Computed values

Task: estimate the PBEsol on HSE06 geometries result for the Mg(C)-Va(C) associate in cubic diamond (C) (charge +1, spin 3/2, about C2h symmetry, nucleus: C with 4 C at 1.53 to 1.56 Å, 4.46 Å from the atom with the most spin, mean of 4 alike) (remark: a state with opposed spins is lower; the ground state is unsure; not a gapped ground state in this method).
Answer: ¹³C isotropic hyperfine parameter a_iso 4.40 MHz, dipolar ¹³C hyperfine coupling constant T (A∥ = a_iso + 2T) 0.85 MHz and atomic spin population (Voronoi partitioning) 0.019 electrons

Q: What does r2SCAN give for an In atom (bonded to 4 O and 1 H; to 6 O without the defect; 1.86 Å from the defect) at interstitial H (charge -1; as H on metal; nearest metals Zn at 1.6 Å, In at 1.9 Å, In at 3.0 Å, In at 3.4 Å and In at 3.5 Å) in amorphous phase of In-Ga-Zn-O with 3:1:1 cation stoichiometry (remark: such values missed their lab check, which had only other elements; a learned potential made the glass; usually not the lowest form at this charge)?
A: The ¹¹⁵In quadrupolar coupling constant C_Q is 271 MHz and the asymmetry parameter η of the electric field gradient tensor is 0.09.